{"formula": "unsupported (110) nanosheet comprising 4 cationic layers of orthorhombic Pbcn-Hf0.5Zr0.5O2", "case": "indices defined for lattice constants 5.0, 5.7, 5.2 Å, hafnium and zirconium occupying alternate planes, double-sided adsorption with 3 H2O per side in a 39 Å² cell", "xc": "r2SCAN+rVV10", "remark": "not checked against measurements; it may have no barrier to the lower form; only metastable", "energy relative to the bulk monoclinic (P21/c) phase and free H2O at 0 K [meV per cation]": 50.6, "energy above the lowest structure found for this film [meV per cation]": 24}
{"formula": "the gas-phase dissociative ionization e⁻ + Co(CO)(NO)(py) → Co(CO)(NO)⁺ + pyridine + 2 e⁻", "case": "py: pyridine", "xc": "B2GP-PLYP-D3(BJ)//ωB97X-D3(BJ)", "remark": "not checked against measurements", "thermochemical threshold energy at 0 K [eV]": 7.99}
{"formula": "amorphous ZrSiO4", "case": "one Ar atom, at one cell's bottleneck, in a ring of 5 Zr, 4 Si and 9 O atoms, centred 1.83 Å from the nearest atom of the undisturbed glass, closest contact Ar to O 2.57 Å", "xc": "r2SCAN+rVV10", "remark": "not checked against measurements; a learned potential made the glass; bonds of the glass change", "barrier to permeation (highest point of the easiest path through the glass, relative to the free gas) [eV]": 1.66, "barrier to diffusion (highest point of the easiest path through the glass, relative to the lowest site) [eV]": 1.32, "zero-point correction to the barrier to permeation [eV]": 0.02}
{"formula": "4H-silicon carbide", "case": "Rh incorporated on the Si sublattice (RhSi), 4H polytype, charge -2, spin 3/2, on the hexagonal site of Si, about C3v symmetry, nucleus: Si with 4 C at 1.82 to 1.91 Å, 3.09 Å from the atom with the most spin, mean of 3 alike", "xc": "r2SCAN on HSE06 geometries", "remark": "the isotropic part lacks core polarization", "isotropic ²⁹Si hyperfine coupling a [MHz]": -6.49, "axial ²⁹Si hyperfine coupling b (A∥ = a + 2b) [MHz]": 0.36}
{"formula": "clean Al(110) + 6.7 Br/nm²", "case": "recoil ejection of Al from the surface, surface-normal outward recoil, Al with 7 Al-Al / 2 Al-Br bonds to the surface, 2.24 Å below the topmost atom, lateral cell 0.90 nm², 0 K", "xc": "PBEsol on r2SCAN geometries", "remark": "the same calculation in r2SCAN missed its lab check on differences between elements' cohesive energies", "frozen-atom removal energy (to take neutral Al far away with every atom frozen) [eV]": 4.49}
{"formula": "single O vacancy near where HfO2 meets the Ga-terminated (001) face of GaAs", "case": "3.5 Å into the amorphous HfO2 from interface 2, the lower cation-terminated (001) face of GaAs against HfO2, at a site bonded to 2 Hf", "xc": "HSE06", "remark": "one site in one model; shallow levels aren't counted; includes a wider rearrangement of the stack; the defect moves or rebonds away from this site; a lower structure may be missing", "stable charge across the gap of GaAs [e]": 2}
{"formula": "amorphous In-Ga-Zn oxide (In:Ga:Zn = 4:1:1)", "case": "In atom (with a share of the trapped electrons; neighbours O at 2.12, 2.19, 2.24 and 2.30 Å; nearest metal Zn at 2.99 Å; 5.56 Å from the defect) at interstitial H (charge -1; as a hydroxyl; nearest metals In at 2.4 Å, Ga at 2.5 Å, In at 2.5 Å, In at 2.6 Å and Zn at 2.7 Å)", "xc": "HSE06 ΔSCF on r2SCAN geometries", "remark": "not checked against measurements; a learned potential made the glass; it may ionize in a larger cell; metals trap two of the electrons, and in HSE06 such forms are almost never as stable as charge +1; includes a lasting rearrangement of the glass; without the cell's charged background, about 0.2 eV higher per unit of positive charge", "core-level In 3d binding-energy shift (relative to its element's mean in the defect-free film) [eV]": -0.85}
{"formula": "(2×1)-reconstructed Si0.5Ge0.5(100) with each dimer atom capped by a single Cl", "case": "Zn atom (in C2H5Zn; bonded to C, and to 2 Cl of the surface) of reacted ZnEt2 (split into C2H5ClZn (with Cl from the slab, on Cl) and C2H5 (on Ge)), surface coverage 0.82 nm⁻²", "xc": "r2SCAN+rVV10", "remark": "one random arrangement of the alloy; other products may be lower", "bond length Zn-C [Å]": 1.93, "shortest bond length Zn-Cl (to the surface) [Å]": 2.17, "longest bond length Zn-Cl (to the surface) [Å]": 2.62, "height above the adsorbate-free surface's top heavy atom [Å]": 1.0}